When a Se interstitial defect (Se_{i}) in CaCu6O8 in Fm-3m is calculated with r²SCAN, the binding energy of one added Se atom is -0.36 eV, the volume that one added Se atom takes up is -3.7 Å³ and the change of the cell's net moment with one Se atom added is -0.67 μB.

We ran r²SCAN on a Se interstitial defect (Se_{i}) in Al3O3N in R-3m (remark: with the framework broken) and found that its binding energy of one added Se atom is -8.74 eV.

When a Se interstitial defect (Se_{i}) in Sc8CN3 in R-3m is calculated with r²SCAN, the binding energy of one added Se atom is 2.87 eV, the volume that one added Se atom takes up is 20.8 Å³ and the change of the cell's net moment with one Se atom added is 0.00 μB.

We ran r2SCAN+rVV10 on a Se interstitial defect (Se_{i}) in Ge2AsTe6 in C2/c (remark: with one Te atom pushed out of its site, with the framework broken) and found that its binding energy of one added Se atom is -0.21 eV.